Computed values

transition-state theory on r2SCAN+rVV10 predicts that one Ar atom in amorphous phase of GeO2 (at one cell's bottleneck, in a ring of 11 Ge and 11 O atoms, centred 1.79 Å from the nearest atom of the undisturbed glass, closest contact Ar to O 2.65 Å) (remark: not checked against measurements; a learned potential made the glass; uncertain by an order of magnitude or more; a real film may be far more permeable) has a decadic logarithm of the gas permeability coefficient in mol·m⁻¹·s⁻¹·Pa⁻¹ for that cell at infinite dilution and 25 °C of -39.9, a decadic logarithm of the gas permeability coefficient in mol·m⁻¹·s⁻¹·Pa⁻¹ for that cell at infinite dilution and 200 °C of -30.3 and a decadic logarithm of the gas permeability coefficient in mol·m⁻¹·s⁻¹·Pa⁻¹ for that cell at infinite dilution and 400 °C of -25.4.
transition-state theory on r2SCAN+rVV10 predicts that one triplet O2 molecule in amorphous Zr2Al2O7 (at one cell's bottleneck, in a ring of 3 Al, 3 Zr and 6 O atoms, centred 0.66 Å from the nearest atom of the undisturbed glass, closest contact O to Zr 2.18 Å) (remark: not checked against measurements; a learned potential made the glass; bonds of the glass change; the search can miss sites where the gas takes an electron or reacts; for the intact gas, which may also react with the glass; uncertain by an order of magnitude or more; a real film may be far more permeable) has a decadic logarithm of the gas permeability coefficient in mol·m⁻¹·s⁻¹·Pa⁻¹ for that cell at infinite dilution and 25 °C of -67.7, a decadic logarithm of the gas permeability coefficient in mol·m⁻¹·s⁻¹·Pa⁻¹ for that cell at infinite dilution and 200 °C of -48.3 and a decadic logarithm of the gas permeability coefficient in mol·m⁻¹·s⁻¹·Pa⁻¹ for that cell at infinite dilution and 400 °C of -38.4.
transition-state theory on r2SCAN+rVV10 gives one HCl molecule in amorphous TiSi2O6 (remark: not checked against measurements; a learned potential made the glass; may hold only below about 10^5 Pa; for the intact gas, which may also react with the glass; uncertain by an order of magnitude or more; a real film may be far more permeable; in some cells counted from a lower form of the glass) a median log10 gas permeability over 5 cells (mol·m⁻¹·s⁻¹·Pa⁻¹, dilute limit, 25 °C) of -39.7.
transition-state theory on r2SCAN+rVV10 predicts that one HCl molecule in organosilicate glass (SiCOH) with one methyl group to three Si (modelled as Si30C10O55H30) (at one cell's bottleneck, centred 1.07 Å from the nearest atom of the undisturbed glass, closest contact H to O 1.76 Å) (remark: not checked against measurements; the glass is a bond-switching model; may hold only below about 10^5 Pa; one of the path's saddles is unconfirmed, so the barrier may be too low; the top is approximate, as no saddle converged; uncertain by an order of magnitude or more; a real film may be far more permeable) has a decadic logarithm of the gas permeability coefficient in mol·m⁻¹·s⁻¹·Pa⁻¹ for that cell at infinite dilution and 25 °C of -20.1.
transition-state theory on rev-vdW-DF2 on r2SCAN+rVV10 geometries gives one triplet O2 molecule in amorphous Al3O3N (remark: not checked against measurements; a learned potential made the glass; the search can miss sites where the gas takes an electron or reacts; for the intact gas, which may also react with the glass; may be too low, as a cell with no path isn't counted; uncertain by an order of magnitude or more; a real film may be far more permeable; in some cells the gas reacts beyond the saddle, or the gas is partly an ion, which semilocal DFT favours, or some of the gas's spin passes to the glass, or the barrier is only a lower bound for its path, or a lower path may be missing) a median log10 gas permeability over 4 cells (mol·m⁻¹·s⁻¹·Pa⁻¹, dilute limit, 25 °C) of -91.3, a median log10 gas permeability over 4 cells (mol·m⁻¹·s⁻¹·Pa⁻¹, dilute limit, 200 °C) of -63.5 and a median log10 gas permeability over 4 cells (mol·m⁻¹·s⁻¹·Pa⁻¹, dilute limit, 400 °C) of -49.3.